Calculated properties

[DFT-r2SCAN] rhombohedral (R3m) InGaZnO4 in which 4% of the Ga is replaced by Hf ([Hf] = 4.9×10²⁰ cm⁻³), crystal with Ga and Zn in separate layers, periodic array of neutral dopants, at the undoped r2SCAN lattice, no spin-orbit coupling (remark: not checked against measurements): calculated band gap of the undoped host = 1.749 eV
[PBE0-D3(BJ) on r2SCAN+rVV10 geometries] hydrogenated amorphous SiC with 42 atomic percent hydrogen (simulated as Si40C44H60), reaction Si-C + HF → Si-F + H-C of one molecule with one Si-C bond, mean over 3 typical bonds (remark: barely checked against measurements; the glass is a bond-switching model; probably about 0.2 eV too low, to judge by coupled cluster on molecules; at some sites a higher saddle may lie on the way): transition-state energy (relative to the free gas and the empty glass) = 2.08 eV, activation barrier (from the molecule's lowest state beside the bond) = 2.01 eV
[DFT-r2SCAN] PRuTa in No. 62, axes b < a < c: lattice constant a = 6.300 Å, lattice constant b = 3.712 Å, lattice constant c = 7.163 Å
[transition-state theory on r2SCAN+rVV10] bare C54-TiSi2(001) slab, reaction MoCl5 → MoCl4* + Cl* at a full inhibitor layer of acetic acid (bound by AcOH → C2H3O2* + H*; 3.2 per nm²), 1.57 nm² cell, gas at 10 Pa (remark: not checked against measurements; an unconfirmed saddle; other bonds change too; the slab has a lower form; with estimated vibrations): log10 of the net rate per site in s⁻¹, ignoring competing reactions (250 °C) = 4.1, log10 of the net rate per site in s⁻¹, ignoring competing reactions (400 °C) = 4.1, log10 of the net rate per site in s⁻¹, ignoring competing reactions (550 °C) = 4.0